Computed values

1. GePd₃RuSi₃ (Pm): revTPSS (remark: doubtful: it includes the strain energy of another functional's geometry) energy of mixing from RuPd3Ge4 and RuPd3Si4 in the Pm structure 14.96 meV/atom